Cr5Rb6S8 (space group I4mm), element: Cr
functional: r²SCAN+U+V (U and V by linear response)
maximum atomic moment m_max within r²SCAN+U+V: 3.47 Bohr magnetons

Cr3IrO7F (space group Amm2)
functional: r²SCAN
volume: 10 Å3/atom

RaCrSi2O6 (space group P4/mmm)
functional: r²SCAN+U
maximum magnetic moment on an individual atom: 2.88 Bohr magnetons
net magnetization: 0.00 T
energy by which FM order is favored over the best competing order: -378 meV per magnetic atom

FeV (space group Cmmm)
functional: r²SCAN
maximum magnetic moment on an individual atom: 2.32 Bohr magnetons
net magnetization: 0.68 T
modulus of the electron spin polarization P(E_F): 37 %
energy by which FM order is favored over the best competing order: 4 meV per magnetic atom
observed: FeV (CuZn type, Pm-3m): saturation moment per atom = 0.49 μB (0 K, ordered state); FeV (Pm-3m): ordered moment = 0.9 μB (for Fe, ordered alloy, sublattice average, slight atomic disorder, neutron diffraction)

AsLiMn (space group P4/nmm)
functional: r²SCAN
E_form: -0.6 eV per atom

MgS2Zn (space group R-3m)
functional: r²SCAN+rVV10
ρ_calc: 3.81 g/cc
decomposition energy (negative if stable): 158 meV atom⁻¹
E_coh per atom: 3.58 eV per atom

Th6Ni5Bi4Sb4 (space group I-4)
functional: r²SCAN
E_form: -0.9 eV per atom

BLiO6Si2 (space group C2)
functional: DD-r²SCANH
computed E_g: 9.8 eV